Computed values

Formula; Space group; Case; Method; Remark; Result
GeTiO4; Cc, No. 9; ε_biax = +1% in the (100) plane; DFT (r2SCAN); without LO-TO splitting; highest Γ-point phonon frequency 1022 cm⁻¹
RbCsBr2F2; I4mm, No. 107; -; hybrid DFT (HSE06); doubtful; hole eff. mass (directional harmonic avg.) 2.588 mₑ